Simulation summary

orthorhombic aluminum niobate (space group Cmmm) by DFT (PBEsol) => mean electron mass 0.85 m_e
Ge2PtS6 (space group C2/m) by r2SCAN+rVV10 => mean electron mass 0.54 m_e
monoclinic lead metaniobate (space group C2/m) by DFT (PBEsol) => mean electron mass 0.93 m_e
monoclinic Tl2Ti2O7 (space group C2/m) by r2SCAN+D3(BJ)-ATM => mean electron mass 0.77 m_e
CsNaS2 (space group Imm2) by GAM => mean electron mass 0.61 m_e
Na2PtI6 (space group R-3) by r2SCAN+D3(BJ) => mean electron mass 1.58 m_e
rhombohedral Na2LiAu3C6 (space group R32) by HSE06 hybrid DFT => mean electron mass 0.33 m_e
monoclinic NaAlTe2 (space group C2) by r2SCAN meta-GGA => mean electron mass 0.84 m_e
triclinic Au2HPS4 (space group P1) by r2SCAN meta-GGA (remark: doubtful) => mean electron mass 0.88 m_e
orthorhombic Ga2BP3 (space group Imm2) by rMS-RPBEl => mean electron mass 0.34 m_e
orthorhombic KRbCl2F2 (space group Cmcm) by mBEEF => mean electron mass 1.95 m_e
monoclinic InAl2PAs2 (space group Cm) by DFT (PBEsol) => mean electron mass 0.33 m_e